Simulation summary

compound & symmetry & system & theory & result \\
\hline
Ga$_{7}$As$_{6}$Sb & Imm2, no. 44 & neutral arsenic on the gallium site (AsGa) (site 1 of 4), 28-atom cell & r2SCAN & mean outward shift of the defect site's first shell of neighbours 0.140 Å; largest shift of a host atom 0.165 Å \\
FeRh2Al3 & P4/mmm & neutral Fe vacancy, 24-atom cell & r2SCAN & mean outward shift of the defect site's first shell of neighbours 0.001 Å; largest shift of a host atom 0.014 Å \\
YFe4Ni8 & C2/m & neutral Ni vacancy (14-fold site), 26-atom cell & r2SCAN & mean outward shift of the defect site's first shell of neighbours -0.006 Å; largest shift of a host atom 0.140 Å \\
PbSn$_{2}$SSe$_{2}$ & I4/mmm, no. 139 & neutral selenium vacancy (VSe), 30-atom cell & r2SCAN & mean outward shift of the defect site's first shell of neighbours -0.144 Å \\
intermetallic ZrNbW$_{4}$ & F$\bar{4}$3m, no. 216 & neutral zirconium vacancy (VZr), 24-atom cell & r2SCAN & mean outward shift of the defect site's first shell of neighbours -0.027 Å; largest shift of a host atom 0.028 Å \\
Mg$_{2}$Cd$_{5}$Se$_{2}$Te$_{5}$ & Cm, no. 8 & neutral selenium on the cadmium site (SeCd) (site 4 of 5), 42-atom cell & r2SCAN & mean outward shift of the defect site's first shell of neighbours 0.035 Å; largest shift of a host atom 0.343 Å \\
Na5Co2S4Br & I4mm & neutral Co vacancy, 36-atom cell & PBEsol & mean outward shift of the defect site's first shell of neighbours 0.255 Å; largest shift of a host atom 0.318 Å \\
platinum zinc arsenide Pt$_{5}$ZnAs & P4/mmm, no. 123 & neutral zinc on the arsenic site (ZnAs), 28-atom cell & r2SCAN & mean outward shift of the defect site's first shell of neighbours 0.010 Å; largest shift of a host atom 0.014 Å \\